BaAsS3 in P21/c, No. 14
functional: r2SCAN+rVV10
rms displacement of Ba along the a axis at 298 K: 0.135 angstrom
root-mean-square displacement of barium atoms along b at 298 K: 0.127 angstrom
root mean square atomic displacement (Ba, ∥ c, 298 K): 0.121 angstrom
rms displacement of As along the a axis at 298 K: 0.115 angstrom
root-mean-square displacement of arsenic atoms along b at 298 K: 0.113 angstrom
root mean square atomic displacement (As, ∥ c, 298 K): 0.108 angstrom

SmEr3S6 in P21/m, No. 11
functional: r2SCAN
rms displacement of S along the a axis at 298 K: 0.085 angstrom
root-mean-square displacement of sulfur atoms along b at 298 K: 0.086 angstrom
root mean square atomic displacement (S, ∥ c, 298 K): 0.084 angstrom

wurtzite CdSe in P63mc
functional: r2SCAN+rVV10
root mean square atomic displacement (Cd, ∥ c, 298 K): 0.151 angstrom
rms thermal displacement of Cd atoms normal to the c axis at 298 K: 0.149 angstrom
root mean square atomic displacement (Se, ∥ c, 298 K): 0.131 angstrom
rms thermal displacement of Se atoms normal to the c axis at 298 K: 0.132 angstrom

Na2GdCl5 in Pnma, No. 62
functional: r2SCAN
rms displacement of Cl along the a axis at 298 K: 0.155 angstrom
root-mean-square displacement of chlorine atoms along b at 298 K: 0.160 angstrom
root mean square atomic displacement (Cl, ∥ c, 298 K): 0.150 angstrom

KSmHP3O10 in P-1
functional: r2SCAN
rms displacement of H along the a axis at 298 K: 0.171 angstrom
root-mean-square displacement of hydrogen atoms along b at 298 K: 0.182 angstrom
root mean square atomic displacement (H, ∥ c, 298 K): 0.121 angstrom
rms displacement of P along the a axis at 298 K: 0.081 angstrom
root-mean-square displacement of phosphorus atoms along b at 298 K: 0.086 angstrom
root mean square atomic displacement (P, ∥ c, 298 K): 0.082 angstrom

Ba7Zr(BO3)6 in R-3
functional: r2SCAN
root mean square atomic displacement (O, ∥ c, 298 K): 0.105 angstrom
rms thermal displacement of O atoms normal to the c axis at 298 K: 0.114 angstrom

Sr2TmTaO6 in P21/c, No. 14
functional: r2SCAN
rms displacement of Ta along the a axis at 298 K: 0.054 angstrom
root-mean-square displacement of tantalum atoms along b at 298 K: 0.055 angstrom
root mean square atomic displacement (Ta, ∥ c, 298 K): 0.054 angstrom
rms displacement of O along the a axis at 298 K: 0.087 angstrom
root-mean-square displacement of oxygen atoms along b at 298 K: 0.091 angstrom
root mean square atomic displacement (O, ∥ c, 298 K): 0.089 angstrom

MgNiF5 in P21/c, No. 14
functional: r2SCAN+U
rms displacement of Mg along the a axis at 298 K: 0.081 angstrom
root-mean-square displacement of magnesium atoms along b at 298 K: 0.079 angstrom
root mean square atomic displacement (Mg, ∥ c, 298 K): 0.099 angstrom
rms displacement of Ni along the a axis at 298 K: 0.069 angstrom
root-mean-square displacement of nickel atoms along b at 298 K: 0.066 angstrom
root mean square atomic displacement (Ni, ∥ c, 298 K): 0.073 angstrom

tetragonal BiOBr
functional: r2SCAN+rVV10
root mean square atomic displacement (Bi, ∥ c, 298 K): 0.102 angstrom
rms thermal displacement of Bi atoms normal to the c axis at 298 K: 0.089 angstrom
root mean square atomic displacement (O, ∥ c, 298 K): 0.104 angstrom
rms thermal displacement of O atoms normal to the c axis at 298 K: 0.083 angstrom
root mean square atomic displacement (Br, ∥ c, 298 K): 0.109 angstrom
rms thermal displacement of Br atoms normal to the c axis at 298 K: 0.109 angstrom

TlCoUS3 in Cmcm, No. 63
functional: r2SCAN
rms displacement of Tl along the a axis at 298 K: 0.161 angstrom
root-mean-square displacement of thallium atoms along b at 298 K: 0.161 angstrom
root mean square atomic displacement (Tl, ∥ c, 298 K): 0.301 angstrom
rms displacement of Co along the a axis at 298 K: 0.096 angstrom
root-mean-square displacement of cobalt atoms along b at 298 K: 0.122 angstrom
root mean square atomic displacement (Co, ∥ c, 298 K): 0.105 angstrom

BiGeTe3 in C2/m, No. 12
functional: r2SCAN+rVV10
rms displacement of Bi along the a axis at 298 K: 0.142 angstrom
root-mean-square displacement of bismuth atoms along b at 298 K: 0.122 angstrom
root mean square atomic displacement (Bi, ∥ c, 298 K): 0.112 angstrom
rms displacement of Ge along the a axis at 298 K: 0.150 angstrom
root-mean-square displacement of germanium atoms along b at 298 K: 0.147 angstrom
root mean square atomic displacement (Ge, ∥ c, 298 K): 0.131 angstrom

Ba3OS2 in P-3m1
functional: r2SCAN+rVV10
root mean square atomic displacement (Ba, ∥ c, 298 K): 0.100 angstrom
rms thermal displacement of Ba atoms normal to the c axis at 298 K: 0.109 angstrom
root mean square atomic displacement (O, ∥ c, 298 K): 0.140 angstrom
rms thermal displacement of O atoms normal to the c axis at 298 K: 0.157 angstrom
root mean square atomic displacement (S, ∥ c, 298 K): 0.104 angstrom
rms thermal displacement of S atoms normal to the c axis at 298 K: 0.105 angstrom